{"formula": "monoclinic hafnium(IV) oxide", "case": "O_i defect, net magnetization 1 μB (q = +1), 0 μB (q = 0)", "xc": "HSE06", "remark": "one vibration describes it poorly; from an extrapolated curve; such barriers missed their lab check, and real ones can be far lower", "non-radiative electron-capture barrier by Marcus theory, starting from charge state +1 [eV]": 1.74}
{"formula": "Si (elemental silicon)", "case": "V_Si-Cl_i pair, net magnetization 0 μB (q = +1), 1 μB (q = 0)", "xc": "r²SCAN", "remark": "may be a broken-symmetry spin state; such barriers missed their lab check, and real ones can be far lower", "Eb (Marcus), hole capture, q = 0 [eV]": 0.34}